DFT results

We ran vdW-DF2 on BaIrGe (barium iridium germanide) (P2$_{1}$3, #198) and found that its N(E) within ~0.4 eV of E$_{F}$ is 0.621 states/eV per atom. We ran vdW-DF on the intermetallic Y$_{5}$RhAu$_{4}$(101) surface (P4/mmm, #123) (10.3 Å thick film) and found that its work function is 2.90 eV. When Br substituting for O (site 2 of 2) in Ba2SrO3 (Immm) (16.7% Br) is calculated with r2SCAN+D3(BJ), the computed largest gap near E$_{F}$ is 2.854 eV and the computed electronic gap between occupied and empty levels is 0.000 eV. When a neutral N interstitial in Ti$_{3}$Rh$_{2}$NiGaAl$_{2}$ (Amm2, #38) (relative to the pure elements, supercell of 27 atoms) is calculated with r2SCAN, the defect formation energy is -0.32 eV. When AlTiNbO$_{6}$ (aluminum titanium niobium oxide) (Cc, #9) is calculated with CAM-B3LYP, the computed largest gap near E$_{F}$ is 7.929 eV and the computed electronic gap between occupied and empty levels is 7.929 eV. When Cd substituting for In in BaCu3InS4 (Ama2) (1 in 4) is calculated with OFR2 (remark: doubtful: it includes the strain energy of another functional's geometry), the substitution energy is 0.39 eV. When the (101) surface of Co2Pt3Cu (P4/mmm) (5.2 Å film) is calculated with r2SCAN, the surface formation energy is 1.99 J/m^2. We ran SevenNet-0 (machine-learned potential) on GdPd$_{2}$Si$_{2}$ (gadolinium palladium silicide) (Fmmm, #69) and found that its incompressibility is 125 GPa. When a neutral Ag-on-Zn antisite (site 1 of 2) in intermetallic Ag$_{12}$Zn$_{3}$Ga (P4/mmm, #123) (cell size N$_{atoms}$ = 32) is calculated with r2SCAN+SOC, the N(E) within ~0.4 eV of E$_{F}$ is 0.260 states/eV per atom. We ran PBEsol+D3(BJ) on Mg$_{2}$InCuAl$_{3}$Ge$_{2}$ (Amm2, #38) and found that its computed bandgap is 0.00 eV. We ran r2SCAN on a vanadium substitutional on Ta in Sr$_{2}$ZrTaO$_{6}$ (strontium zirconium tantalum oxide) (P$\bar{1}$, #2) (on 1 of 4 sublattice sites) and found that its unit-cell parameter a is 5.731 angstrom, its lattice parameter b is 5.730 angstrom, its unit-cell edge length c is 5.742 angstrom, its mean dopant–neighbour distance over the 6 closest atoms is 2.071 angstrom and its relative variation of the volume per atom is -0.820 %. We ran HSE12s on the (11-20) surface of Y2RhZn6 (P-3m1) (11.1 Å film) and found that its work function is 4.01 eV. We ran LDA on a (100) film of RhAs (about 11 Å thick, with Zr for the outermost As) and found that its N(E) within ~0.2 eV of E$_{F}$ is 0.419 states/eV per atom. We ran HSE06 on a neutral O interstitial in InGaAsSb (P2221) (32-atom cell) and found that its computed largest gap near E$_{F}$ is 0.450 eV and its computed electronic gap between occupied and empty levels is 0.450 eV. We ran HSE06+D3 on FeTaNbS$_{6}$ (iron tantalum niobium sulfide) (P1, #1) and found that its mean separation ⟨d⟩ between niobium and its 6 closest neighbors is 2.420 angstrom. We ran MACE-MPA-0 (machine-learned potential) on intermetallic Ca$_{9}$Ag$_{18}$Cd$_{2}$Ga$_{16}$ (C2/m, #12) (well-separated dopants) and found that its pair association energy (negative favors association) is -0.003 eV. When a freestanding sheet of MgCd$_{2}$Cl$_{6}$ (magnesium cadmium chloride) (C2/m, #12) (3-layer-thick film) is calculated with SevenNet-l3i5+D3(BJ) (machine-learned potential), the energy of cleavage is 0.20 J/m^2. When the (100) surface of PrCu2Ge2 (I4/mmm) (4.1 Å film) is calculated with r2SCAN, the surface formation energy is 1.35 J/m^2. When intermetallic WPd$_{3}$ (Fmmm, #69) is calculated with r2SCAN, the computed bandgap is 0.00 eV. We ran LDA on neutral interstitial Ge in Ge$_{2}$Si$_{5}$ (I$\bar{4}$m2, #119) (70-atom supercell, Ge-rich conditions) (remark: doubtful: it includes the strain energy of another functional's geometry) and found that its defect formation energy is 3.43 eV. When a (100)-oriented surface of BaMgPtGe$_{2}$ (barium magnesium platinum germanide) (I$\bar{4}$m2, #119) (6.6 Å thick film) is calculated with HSE03, the computed bandgap is 0.00 eV. When Sb substituting for S (site 3 of 3) in Pb6S5Se (Pmmm) (1 in 10) is calculated with PBEsol (remark: doubtful), the total spin magnetic moment of the cell is 0.013 μ_B and the max. atomic spin moment m$_{s}$ is 0.003 μ_B. We ran HSEsol on a neutral Nb vacancy in NbVB (I4/mmm) (30-atom cell) and found that its N(E) within ~0.4 eV of E$_{F}$ is 0.370 states/eV per atom. We ran MACE-MPA-0 (machine-learned potential) on Fe substituting for V in Zr2TiVN4 (R3m) (1 in 4) and found that its substitution energy is 2.30 eV.